Relaxed structures from a DFT study of these cases:
- an added P atom in RhSi (Pnma)
- P on Si's site in RhSi (Pnma)
- P on Rh's site in RhSi (Pnma)
- P on Si's site near Si on Rh's site in RhSi (Pnma)

They can include metastable forms and reference structures, such as a clean host or a free molecule. Learned potentials proposed many of the starting structures, and made any amorphous part.

A periodic cell (PRh95Si96), relaxed in r2SCAN:
192
Lattice="-11.0899 9.2842 0 11.0899 9.2842 0 0 -9.2842 -12.7443" pbc="T T T"
Si 1.749 -6.949 -12.372
Si -3.8 -3.864 -12.362
Si 1.754 -3.862 -12.372
Si -9.329 -0.766 -12.371
Si -3.799 -0.776 -12.363
Si 1.756 -0.779 -12.378
Si 7.3 -0.777 -12.403
Si -3.789 2.319 -12.389
Si 1.749 2.312 -12.377
Si 7.3 2.326 -12.382
Si -3.79 5.418 -12.403
Si 1.756 5.407 -12.377
Rh 5.556 -2.321 -11.471
Rh -5.535 0.787 -11.451
Rh 5.556 0.765 -11.459
Rh -5.534 3.875 -11.456
Rh 0.007 3.858 -11.467
Rh 0.016 6.962 -11.475
Rh 0.006 10.07 -11.463
Rh 0.004 -5.393 -11.433
Rh -5.536 -2.319 -11.445
Rh 0.006 -2.323 -11.425
Rh 0.006 0.759 -11.444
Rh 5.556 3.858 -11.449
Rh -8.307 0.787 -10.851
Rh 8.327 0.765 -10.876
Rh -2.762 3.877 -10.881
Rh -2.756 6.961 -10.887
Rh 2.787 6.959 -10.85
Rh -2.766 -5.412 -10.829
Rh 2.779 -5.407 -10.84
Rh -2.768 -2.323 -10.809
Rh 2.781 -2.32 -10.839
Rh -2.766 0.778 -10.839
Rh 2.781 0.768 -10.846
Rh 2.785 3.86 -10.85
Si -1.038 -3.865 -9.886
Si -6.563 -0.763 -9.925
Si -1.027 -0.771 -9.901
Si 4.52 -0.779 -9.926
Si -6.565 2.333 -9.922
Si -1.018 2.325 -9.928
Si 4.525 2.307 -9.925
Si 10.071 2.318 -9.927
Si -6.57 5.421 -9.925
Si -1.01 5.415 -9.941
Si 4.535 5.408 -9.921
Si -1.011 8.509 -9.941
Si 1.013 -5.416 -9.177
Si -4.547 -2.31 -9.175
Si 1.017 -2.318 -9.17
Si -4.535 0.796 -9.188
Si 1.017 0.779 -9.188
Si 6.565 0.752 -9.206
Si 6.552 3.84 -9.187
Si -4.523 3.883 -9.207
Si 1.023 3.873 -9.207
Si -4.52 6.96 -9.215
Si 1.027 6.962 -9.208
Si 1.02 10.05 -9.207
Rh 2.756 -0.773 -8.262
Rh -8.327 2.325 -8.268
Rh -2.781 2.34 -8.27
Rh 2.765 2.315 -8.271
Rh 8.304 2.301 -8.271
Rh -8.338 5.417 -8.261
Rh -2.778 5.421 -8.288
Rh 2.779 5.413 -8.272
Rh -2.78 8.497 -8.288
Rh 2.764 8.517 -8.278
Rh -2.792 -0.755 -8.236
Rh 8.295 5.401 -8.201
Rh 5.531 -0.796 -7.672
Rh -0.003 2.348 -7.667
Rh 5.535 2.283 -7.658
Rh -5.553 2.353 -7.661
Rh -5.559 5.43 -7.673
Rh 0 5.423 -7.675
Rh -0.006 8.495 -7.674
Rh -0.004 11.574 -7.665
Rh -0.016 -3.867 -7.618
Rh -0.006 -0.758 -7.626
Rh -5.565 -0.744 -7.648
Rh 5.545 5.389 -7.649
Si -1.724 -2.293 -6.791
Si 9.366 3.814 -6.751
Si -1.735 0.812 -6.739
Si 3.789 0.765 -6.735
Si -7.302 3.874 -6.735
Si -1.744 3.889 -6.74
Si 3.799 3.857 -6.745
Si -7.318 6.963 -6.725
Si -1.746 6.96 -6.745
Si 3.794 6.97 -6.748
Si -1.744 10.028 -6.744
Si 3.798 10.068 -6.74
Si 1.75 -0.763 -5.983
Si -3.812 -0.713 -5.997
Si 1.766 2.341 -6.015
Si 7.3 2.257 -6.013
Si -3.79 2.364 -6.006
Si -9.344 5.412 -5.982
Si -3.798 5.431 -6.025
Si 1.768 5.427 -6.017
P 7.27 5.393 -5.967
Si -3.799 8.489 -6.023
Si 1.764 8.503 -6.018
Si 1.764 11.585 -6.012
Rh 0.022 0.847 -5.091
Rh -5.536 3.898 -5.083
Rh 0.023 3.908 -5.085
Rh 5.577 3.883 -5.09
Rh 5.604 6.907 -5.101
Rh -5.547 6.958 -5.082
Rh 0.014 6.96 -5.086
Rh -5.537 10.032 -5.085
Rh 0.017 10.017 -5.085
Rh 5.569 10.091 -5.083
Rh 0.013 13.09 -5.095
Rh -0.109 -2.307 -5.013
Rh -2.747 0.818 -4.468
Rh 2.787 0.791 -4.472
Rh 8.325 3.825 -4.497
Rh -8.31 3.856 -4.473
Rh -2.758 3.913 -4.476
Rh 2.8 3.879 -4.479
Rh -8.337 6.965 -4.462
Rh -2.766 6.96 -4.478
Rh 2.79 6.967 -4.475
Rh -2.762 10.013 -4.477
Rh 2.794 10.049 -4.48
Si 8.439 7.045 -4.356
Si 4.54 2.316 -3.559
Si 4.518 5.403 -3.55
Si 4.537 8.514 -3.589
Si -1.016 11.554 -3.556
Si -0.905 -0.62 -3.515
Si -1.011 2.381 -3.545
Si -6.577 5.421 -3.543
Si -1.019 5.435 -3.536
Si -6.573 8.505 -3.546
Si -1.02 8.49 -3.538
Si 4.532 11.621 -3.549
Si -0.934 14.578 -3.542
Si 1.058 0.832 -2.797
Si 6.583 3.847 -2.815
Si -4.526 3.887 -2.821
Si 1.032 3.895 -2.822
Si -10.082 6.965 -2.792
Si -4.534 6.962 -2.82
Si 1.031 6.965 -2.822
Si 6.481 6.957 -2.784
Si -4.528 10.038 -2.822
Si 1.03 10.034 -2.824
Si 6.576 10.083 -2.823
Si 1.043 13.105 -2.807
Rh 8.313 5.499 -2.036
Rh 8.321 8.436 -2.018
Rh 2.774 2.344 -1.895
Rh -2.775 2.362 -1.896
Rh -2.786 5.44 -1.879
Rh 2.769 5.42 -1.895
Rh -8.331 8.516 -1.892
Rh -2.785 8.484 -1.881
Rh 2.776 8.508 -1.903
Rh -2.776 11.57 -1.907
Rh 2.769 11.59 -1.896
Rh 2.754 14.693 -1.893
Rh -0.012 -0.736 -1.28
Rh -0.007 2.368 -1.284
Rh -5.562 5.417 -1.28
Rh -0.008 5.433 -1.278
Rh 5.546 5.379 -1.287
Rh -5.56 8.508 -1.282
Rh -0.006 8.495 -1.281
Rh 5.553 8.547 -1.3
Rh -5.547 11.597 -1.296
Rh -0.01 11.566 -1.292
Rh 5.541 11.616 -1.291
Rh -0.019 14.669 -1.289
Si 3.79 3.871 -0.353
Si -7.303 6.962 -0.363
Si 3.795 6.968 -0.367
Si -1.757 10.039 -0.356
Si -7.3 10.065 -0.365
Si 3.793 10.056 -0.361
Si 9.333 10.064 -0.401
Si 3.79 13.147 -0.363
Si -1.759 13.153 -0.41
Si -1.732 16.247 -0.393
Si -1.756 3.892 -0.348
Si -1.753 6.963 -0.333
